We ran B2GP-PLYP-D3(BJ)//ωB97X-D3(BJ) on the gas-phase bond fission of BHCl₂ yielding BCl₂ + H (remark: not checked against measurements) and found that its D_0 is 4.38 eV.
When the Nb(OH)₃ + OH dissociation channel of the isolated Nb(OH)₄ molecule is calculated with ωB97M-V//ωB97X-D3(BJ) (remark: not checked against measurements; a ground state's spin is unsure), the D_0 is 4.39 eV.